* Ba2HgB2O6 (R-3m, no. 166): PBE+D3 formation enthalpy -2.27 eV per atom
* AgPO2H2 (C2/m, no. 12): PBE+D4 formation enthalpy -0.74 eV per atom
* alpha-gallium oxide: DFT (LDA) (remark: doubtful: it includes the strain energy of another functional's geometry) formation enthalpy -2.20 eV per atom; vs observed: Ga2O3 (C2/m): formation enthalpy -1080 kJ/mol (298 K)
* HfTi2N3 (P-3m1, no. 164): optB88-vdW (remark: doubtful: it includes the strain energy of another functional's geometry) formation enthalpy -2.14 eV per atom